HSEsol gives Au2 Ni1 (space group I4/mmm) a min. optical phonon freq. at Γ (imag. as negative) of 99.44 cm⁻¹. HSE12s gives Al4 Bi3 Sb1 (space group P-43m) a min. optical phonon freq. at Γ (imag. as negative) of 49.26 cm⁻¹.